When an O atom (bonded to 1 In, 1 Ga and 1 Zn; 3.08 Å from the defect) at an O vacancy holding one H (charge -1; as H on metal; the missing O was bonded to 1 In, 1 Ga and 2 Zn; nearest metals Ga at 1.2 Å, Ga at 1.7 Å, Ga at 2.8 Å, Zn at 3.0 Å and In at 3.3 Å) in InGaZnO4 (amorphous, quench rate = 3 K/ps) is calculated with LAK on r²SCAN geometries (remark: such values missed their lab check; a learned potential made the glass; it may ionize in a larger cell; metals trap two of the electrons, and in HSE06 such forms are almost never as stable as charge +1), the ¹⁷O NMR quadrupolar coupling parameter C_Q is 4.95 MHz.